scalar-relativistic r2SCAN run on zinc–gallium neutral-atom pair in isolation, lowest state found, a positive value means Ga is the positive end of the dipole finished: electric dipole moment at an internuclear distance of 0.6 Å = 0.41 D, electric dipole moment at an internuclear distance of 0.7 Å = 0.03 D, electric dipole moment at an internuclear distance of 0.8 Å = -0.18 D, electric dipole moment at an internuclear distance of 0.9 Å = 0.25 D, electric dipole moment at an internuclear distance of 1 Å = 0.13 D, electric dipole moment at an internuclear distance of 1.1 Å = 0.09 D
scalar-relativistic r2SCAN run on an isolated pair of neutral Sc and Os atoms, lowest electronic state found, positive if the Os end is positive finished: electric dipole moment at an internuclear distance of 0.7 Å = -2.06 D, electric dipole moment at an internuclear distance of 0.8 Å = -1.54 D, electric dipole moment at an internuclear distance of 0.9 Å = -1.67 D, electric dipole moment at an internuclear distance of 1 Å = -2.27 D, electric dipole moment at an internuclear distance of 1.1 Å = -3.03 D, electric dipole moment at an internuclear distance of 1.2 Å = -3.74 D